First-principles data

Q: What does HSE06 hybrid DFT give for VCr5(010) surface (space group Cmmm, no. 65) (film 18.0 angstroms in thickness)?
A: The computed E_gap is 0.0 eV.

Q: What does HSE12 give for Pd3Te2(010) surface (space group Ibam, no. 72) (film 21.9 angstroms in thickness)?
A: The computed E_gap is 0.0 eV.

Q: What does HSE06 hybrid DFT give for Sc6Se2S3(010) surface (space group C2/m, no. 12) (film 11.0 angstroms in thickness)?
A: The computed E_gap is 0.0 eV.

Task: estimate the HSE06 hybrid DFT result for MgCd2Se3(100) surface (space group C2/m, no. 12) (film 11.8 angstroms in thickness).
Answer: computed E_gap 1.5 eV

Q: What does HSE06 hybrid DFT give for BaY2S3(10-10) surface (space group P-3m1, no. 164) (film 3.4 angstroms in thickness)?
A: The computed E_gap is 0.0 eV.

Q: What does HSE06 hybrid DFT give for the (100) surface of beta-WB (space group Cmcm) (7.9 Å film)?
A: The computed E_gap is 0.0 eV.
Experiment gives bulk WB (β, orthorhombic Bf CrB-type, Cmcm) a band gap of 0 eV (metallic, no gap).

Task: estimate the DFT (PBEsol) result for Tl2CdGeSe4(001) surface (space group I-42m, no. 121) (film 16.7 angstroms in thickness).
Answer: computed E_gap 0.0 eV
Experiment gives bulk Tl2CdGeSe4 (tetragonal, I-42m) a band gap of 1.71 eV.

Task: estimate the HSE06 hybrid DFT result for the (100) surface of Rh4Zn3Sb (space group I4/mmm) (4.3 Å film).
Answer: computed E_gap 0.0 eV

Task: estimate the GAM result for Ba2SnBi2 (space group C2/m, no. 12).
Answer: computed E_gap 0.0 eV

Task: estimate the DFT (PBEsol) result for MgGa(100) surface (space group Cmcm, no. 63) (film 9.8 angstroms in thickness).
Answer: computed E_gap 0.0 eV

Task: estimate the r2SCAN meta-GGA result for VNiGe(001) surface (space group Pnma, no. 62) (film 14.0 angstroms in thickness).
Answer: computed E_gap 0.0 eV

Q: What does HSE06 hybrid DFT give for Au9Cu2Ag (space group Cmmm, no. 65)?
A: The computed E_gap is 0.0 eV.